First-principles data

We ran PBEsol on CuMn2As2O8 [P-1] (remark: without LO-TO splitting) and found that its top optical phonon is 802 cm⁻¹.

We ran PET-OMat-S (machine-learned potential) on LaRu2Si2N [I4/mmm] (uniaxial strain ε = +1.5% along [110]) (remark: without LO-TO splitting) and found that its top optical phonon is 966 cm⁻¹.

We ran BEEF-vdW on SrMg4Sc [F-43m] (remark: without LO-TO splitting) and found that its top optical phonon is 316 cm⁻¹.

We ran LDA on TeCl3 [Cm] (at p = 6 GPa) (remark: without LO-TO splitting) and found that its top optical phonon is 326 cm⁻¹.

When LaAu4 [I4/mmm] is calculated with PET-OMAD-S (machine-learned potential) (remark: without LO-TO splitting), the top optical phonon is 170 cm⁻¹.

When Pt8Cu [I4/mmm] is calculated with PBEsol (remark: without LO-TO splitting), the top optical phonon is 191 cm⁻¹.

When Zr6Al2GaC3 [C2/m] (-3% equibiaxial strain in (001)) is calculated with HSE06 (remark: without LO-TO splitting), the top optical phonon is 646 cm⁻¹.

When CuNiCo4 [F-43m] (keeping the TiNiCo4 lattice) is calculated with MACE-MPA-0 (machine-learned potential) (remark: without LO-TO splitting), the top optical phonon is 379 cm⁻¹.

When LiGaSe2 [P3m1] is calculated with PBEsol (remark: without LO-TO splitting), the top optical phonon is 430 cm⁻¹.

We ran PBE0+SOC on SrWS4 [I41/a] (remark: without LO-TO splitting) and found that its top optical phonon is 493 cm⁻¹.

When YTaGe [P4/nmm] is calculated with HSE06 (remark: without LO-TO splitting), the top optical phonon is 213 cm⁻¹.

We ran PBEsol on Be2PN3 [Cmc21] (uniaxial strain ε = -0.75% along [001]) (remark: without LO-TO splitting) and found that its top optical phonon is 1016 cm⁻¹.

When Mo2Si3C5 [R3m] ((0001) in-plane biaxial strain of +2%, no out-of-plane cell relaxation) is calculated with r²SCAN (remark: without LO-TO splitting), the top optical phonon is 818 cm⁻¹.

We ran PET-OMat-S (machine-learned potential) on GdTeSe2O [P4/nmm] (+2.4% shear strain between [100] and [001]) (remark: without LO-TO splitting) and found that its top optical phonon is 435 cm⁻¹.

When Ba2Mg [I4/mmm] (keeping the Ba2Al lattice) is calculated with HSE06 (remark: without LO-TO splitting), the top optical phonon is 172 cm⁻¹.

When RbLiZrF6 [P312] (keeping the RbLiTiF6 lattice) is calculated with r²SCAN (remark: without LO-TO splitting), the top optical phonon is 593 cm⁻¹.

When BeCdO2 [I-42d] is calculated with PBEsol (remark: without LO-TO splitting), the top optical phonon is 694 cm⁻¹.

We ran rVV10 on In3Te4 [R-3m] (-0.5% equibiaxial strain in (0001)) (remark: without LO-TO splitting) and found that its top optical phonon is 140 cm⁻¹.

We ran PBEsol on LuSc3O6 [R3] (remark: without LO-TO splitting) and found that its top optical phonon is 633 cm⁻¹.

When LaPdMnGe2 [I-4m2] is calculated with SevenNet-0 (machine-learned potential) (remark: without LO-TO splitting), the top optical phonon is 181 cm⁻¹.

When HfZr2Ni [P4/mmm] (keeping the HfZr2Pd lattice) is calculated with HISS (remark: without LO-TO splitting), the top optical phonon is 169 cm⁻¹.

When Ga2PSb [R3m] (+2.4% biaxial strain in the (0001) plane, other dimensions held) is calculated with r²SCAN (remark: without LO-TO splitting), the top optical phonon is 344 cm⁻¹.

When LaRuIrB2 [I-4m2] is calculated with PBEsol (remark: without LO-TO splitting), the top optical phonon is 596 cm⁻¹.

We ran PBEsol on ZrNiCuSi2 [I-4m2] (uniaxial strain ε = +2.4% along [100]) (remark: without LO-TO splitting) and found that its top optical phonon is 509 cm⁻¹.

We ran GFN1-xTB (tight binding) on SnGe4Si [P3m1] (remark: without LO-TO splitting) and found that its top optical phonon is 346 cm⁻¹.

We ran HSE06 on Cu2GeS3 [Imm2] (uniaxial strain ε = -0.75% along [010]) (remark: without LO-TO splitting) and found that its top optical phonon is 426 cm⁻¹.

We ran LDA on AlInGaBAs4 [Pm] (at p = 6 GPa) (remark: without LO-TO splitting) and found that its top optical phonon is 619 cm⁻¹.

When Cd6Be2Se5Te3 [P3m1] is calculated with PBEsol (remark: without LO-TO splitting), the top optical phonon is 518 cm⁻¹.

We ran PET-OMat-S (machine-learned potential) on In3Al2GaSb6 [C2/m] (remark: without LO-TO splitting) and found that its top optical phonon is 213 cm⁻¹.

We ran PBEsol on SrThF6 [Fm-3m] (remark: without LO-TO splitting) and found that its top optical phonon is 558 cm⁻¹.

We ran r²SCAN on enargite-type Cu3PS4 (-1.6% equibiaxial strain in (001)) (remark: without LO-TO splitting) and found that its top optical phonon is 511 cm⁻¹. Measurements on unstrained Cu3PS4 (Pmn21) find a highest zone-centre phonon of 539 cm⁻¹ (298 K, A' mode, IR and Raman).

We ran rev-vdW-DF2 on Ag2InGaTe4 [I-4] (remark: doubtful: the pseudopotential, basis or grid may have caused an error; without LO-TO splitting) and found that its top optical phonon is 178 cm⁻¹.